* W3S7O2 [No. 65]: PET-MAD-S 1.6 (machine-learned potential) (remark: doubtful: the cell and its end members may not have kept one structure) energy of mixing from WO3 and WS3 in the P6/mmm structure 198.6 meV/atom